We ran PBEsol on Fe2Co6NiSi3 (I4/mmm, no. 139) (-2% strain applied along the [100] axis) and found that its density of states within about 0.4 eV of the Fermi level is 0.897 states/eV per atom, its spin polarisation near the Fermi level is -46.23 %, its largest spin moment on one atom is 2.687 μB, its energy relative to the unstrained cell is 2.702 meV/atom and its uniaxial stress, positive in tension is -3.564 GPa.
We ran r²SCAN on ScPb2NbO6 (Pmm2, no. 25) (ε_biax = -4.5% in the (010) plane, all other strains zero) (remark: doubtful) and found that its mean electron mass is 1.05 electron masses.
When InAl2As3 (Imm2, no. 44) is calculated with HSE06@PBE, the calculated smallest direct gap is 1.817 eV.
We ran PBE on NbSTe (F-43m, no. 216) and found that its volume is 25.3 Å³ per atom.
When ZrVN2 (P4/mmm, no. 123) is calculated with LDA, the density of states within about 0.2 eV of the Fermi level is 0.773 states/eV per atom and the mean Fermi velocity is 4.265 10⁵ m/s.
When Sb3Al3P5As (Pmm2, no. 25) is calculated with MACE-MPA-0 (machine-learned potential), the energy of formation is -0.08 eV per atom.
We ran PBEsol on HfZrGe2O8 (Pmm2, no. 25) (external pressure of 7.5 GPa) and found that its lattice constant a is 3.358 Å, its lattice constant b is 3.427 Å, its lattice constant c is 10.45 Å, its density is 7.497 g/cm³, its mean distance to the nearest neighbour is 1.935 Å and its mean distance from the Ge site to its 4 nearest neighbours is 1.897 Å.
We ran PBE on GaAlP2 (P3m1) (at 2 GPa) and found that its volume is 20.6 Å³ per atom.
We ran PBEsol+U on Rb2MnSe2 (Ibam) (+5.4% shear strain between [010] and [100]) and found that its net moment is 1.00 μB per atom.
We ran PBEsol on α-lead fluoride (Pnma, no. 62) (+2.4% (001) biaxial strain) and found that its mean electron mass is 0.83 electron masses.
We ran PET-OMat-S (machine-learned potential) on MnFeSe2 (P-3m1) (-2.4% uniaxial strain along [0001]) and found that its energy relative to the unstrained cell is 4.465 meV/atom and its uniaxial stress, positive in tension is -3.730 GPa.
We ran r²SCAN on Ti4Co7Ge6 (Im-3m) and found that its volume is 12.9 Å³ per atom.